CaMn<sub>2</sub>P<sub>2</sub> (space group No. 11)
functional: PBEsol
remark: doubtful
mean distance from the P site to its first shell of neighbours: 2.458 Å

InGaB3P5 (space group Cm)
functional: r2SCAN
remark: doubtful: the result may have an error that comes from the set-up or the analysis
mean distance from the P site to its first shell of neighbours: 2.106 Å